## cubic yttrium oxide (Ia-3, No. 206), Zn_Y defect, 6-fold O-coordinated Y site, mean distance 2.28 Å, total magnetic moment 1 μB for q = 0 and 0 μB for q = -1
DD-r2SCAN results
remark: the same atoms are lower as another defect; such values missed their lab check
photon energy of vertical emission on electron capture at charge 0, if radiative: 3.63 eV
optical ionization energy (vertical) for electron detrapping from charge -1: 6.18 eV

## α-quartz silica, Cu_i-B_Si, overall spin moment 1 μB when the defect charge is +1, 0 μB when it is 0
DD-r2SCAN results
remark: such values missed their lab check
photon energy of vertical emission on electron capture at charge +1, if radiative: 4.41 eV
optical ionization energy (vertical) for electron detrapping from charge 0: 7.10 eV
vertical transition energy for radiative hole capture, initial charge state 0: 3.48 eV
vertical hole photoionization energy of the defect in charge state +1: 6.17 eV